Calculated properties

Formula	Space group	System	Theory	Remark	Result
RuIr3Si2	Pmc2_1, orthorhombic	silicon-site nickel (10-fold site), 12.5% Ni substitution	HISS	-	density of states within about 0.4 eV of the Fermi level 0.367 states/eV per atom
MnFeSi2	P2_1, monoclinic	neutral manganese vacancy, 32-site supercell	r2SCAN	-	density of states within about 0.4 eV of the Fermi level 0.456 states/eV per atom; spin polarisation near the Fermi level -41.56 %; net spin moment of the cell 22.08 μB; largest spin moment on one atom 2.463 μB
Ti4N	Cmmm, orthorhombic	nitrogen-site arsenic, site fraction 1/6	r2SCAN	-	density of states within about 0.4 eV of the Fermi level 0.800 states/eV per atom
CaPtGe	P2_1/c, monoclinic	-	PBEsol	-	density of states within about 0.4 eV of the Fermi level 0.300 states/eV per atom; shear modulus (Hill average) 30.12 GPa; Young's modulus (Hill average) 78.80 GPa; Poisson's ratio (Hill average) 0.308; longitudinal speed of sound in a polycrystal 3.585 km/s; transverse speed of sound in a polycrystal 1.888 km/s
SrPdCuGe2	I-4m2	Sn substituting for Ge, 1 in 10	r2SCAN+SOC	-	density of states within about 0.4 eV of the Fermi level 0.421 states/eV per atom
YbPt5	P6/mmm	-	r2SCAN	doubtful: two programs disagree under PBEsol	density of states within about 0.4 eV of the Fermi level 0.602 states/eV per atom
BaLaPd2As2	P-3m1	neutral La vacancy, 24-atom cell	r2SCAN	-	density of states within about 0.4 eV of the Fermi level 0.668 states/eV per atom
L12 VCo3	-	cobalt-site palladium, site fraction 1/24	r2SCAN-L	-	density of states within about 0.4 eV of the Fermi level 0.929 states/eV per atom